Simulation summary

PBEsol run on MnP-type PdSi (Pnma), Ag substituting for Pd, 1 in 16 finished: DOS within ~0.4 eV of E_F = 0.289 states/eV per atom
PBE run on NaLiGaH₂ (I4mm, No. 107) finished: DOS within ~0.4 eV of E_F = 0.095 states/eV per atom
PBE+D3(BJ) run on Sb₂BiBrI₂ (P2₁, No. 4), neutral native I interstitial (Iᵢ), 36-atom host supercell, chemical potentials taken from the elemental phases finished: defect formation enthalpy ΔH_f = -0.57 eV
PBEsol run on AuFeTe₂ (P3̄m1, No. 164), (101̄0) slab, 14.3 Å thick film (remark: doubtful) finished: DOS within ~0.2 eV of E_F = 1.012 states/eV per atom
PET-OMAD-S (machine-learned potential) run on ScPd₅I₂ (I4/mmm, No. 139), freestanding sheet, 1-layer-thick film (remark: doubtful: it includes the strain energy of another functional's geometry) finished: formation energy from the elements = -0.58 eV/atom
LDA run on MnP-type chromium phosphide, (001) slab, 5.9 Å thick film (remark: doubtful) finished: workfunction = 5.02 eV
r²SCAN run on Zr₁₀Al₆O (P3̄1m, No. 162), neutral native Al interstitial (Alᵢ), 34-site supercell finished: DOS within ~0.4 eV of E_F = 0.759 states/eV per atom
SevenNet-0 (machine-learned potential) run on VZn₃ (Pm3̄m, No. 221) finished: formation energy from the elements = -0.04 eV/atom